{"compound": "GeF4", "space_group": "I-43m", "system": "6 GPa", "method": "HSE06+D3", "lowest zone-center optical phonon frequency (negative if imaginary) [cm^-1]": 159.1}
{"compound": "Li3Pb", "space_group": "Fm-3m", "system": "at 3 GPa", "method": "BEEF-vdW", "lowest zone-center optical phonon frequency (negative if imaginary) [cm^-1]": 238.9}
{"compound": "ordered PtTeSe0.5S0.5", "space_group": "Pm", "method": "PET-OMat-S (machine-learned potential)", "lowest zone-center optical phonon frequency (negative if imaginary) [cm^-1]": 83.05}
{"compound": "Y2Ir2In", "space_group": "Immm", "system": "+3% biaxial strain in the (100) plane, other dimensions held", "method": "GGA-PBEsol", "lowest zone-center optical phonon frequency (negative if imaginary) [cm^-1]": 75.62}
{"compound": "ZrCo3Al2", "space_group": "P4/mmm", "method": "r²SCAN", "lowest zone-center optical phonon frequency (negative if imaginary) [cm^-1]": 123.5}
{"compound": "L12 ZrRh3", "space_group": "Pm-3m", "system": "+1.2% isotropic strain within the (111) plane", "method": "PET-MAD-S 1.6 (machine-learned potential)", "lowest zone-center optical phonon frequency (negative if imaginary) [cm^-1]": 145.1}
{"compound": "ordered MgS0.25Te0.75", "space_group": "Cm", "method": "GGA-PBEsol", "lowest zone-center optical phonon frequency (negative if imaginary) [cm^-1]": 39.34}
{"compound": "Pd7Ga", "space_group": "Fm-3m", "system": "on the lattice of Pd7Sn", "method": "GFN1-xTB (tight binding)", "lowest zone-center optical phonon frequency (negative if imaginary) [cm^-1]": 64.01}